Computed values

amorphous InGaZnO4 quenched at 270 K/ps, O atom (bonded to 3 In and 1 Ga at 1.98 to 2.25 Å), quenched, defect-free, sample ID 5 by r2SCAN with semicore states (remark: such values missed their lab check; a learned potential made the glass; the sign means little, as η is near 1) => quadrupole coupling C_Q of ¹⁷O 1.05 MHz